When Hf3Mn2Co2 (C2/m) is calculated with GGA-PBEsol, the volume is 15.9 Å³ per atom.
When Cd₅BeS₃Se₃ (P3m1) is calculated with HSE06@PBE, the calculated band gap is 1.59 eV.
When Hf3Sn (Pm-3n) is calculated with GGA-PBEsol, the bulk modulus is 120 GPa.
When Cd₂BiSbO₆ (R3̄) (at the lattice parameters of Zn₂BiSbO₆) is calculated with evGW@r2SCAN, the calculated smallest direct gap is 3.962 eV and the median energy of the optical transitions is 9.346 eV.
When In₂AsPS₆ (Pmmm) is calculated with HSE06 hybrid DFT, the energy of formation is -0.18 eV per atom.
When LuS₂ (P2₁/c) is calculated with r2SCAN meta-GGA (remark: doubtful: it includes the strain energy of another functional's geometry), the energy of formation is -1.87 eV per atom.
We ran GLLB-SC on Cs2AgBiCl6 double perovskite (Fm-3m) (-1.5% biaxial strain in the (001) plane) and found that its hole mass (harmonic mean over directions) is 0.475 m_e.
We ran DFT-LDA on Co₂FePtNi₂ (P4mm) (remark: doubtful: it includes the strain energy of another functional's geometry) and found that its energy of formation is 0.03 eV per atom.
When ZrTi₂VC₄ (C2/m) is calculated with DFT-LDA, the density of states within about 0.2 eV of the Fermi level is 0.283 states/eV per atom.
We ran HSE06 hybrid DFT on In₇Pb₅ (Pmm2) and found that its volume is 28.7 Å³ per atom.
When Sr₂Lu₂O₅ (P4/mmm) is calculated with HISS+SOC (remark: without LO-TO splitting), the top optical phonon is 759 cm⁻¹.
When TiVO₄ (I4̄m2) is calculated with SevenNet-l3i5 (machine-learned potential), the lowest optical phonon at the zone centre (negative if imaginary) is 19.43 cm⁻¹.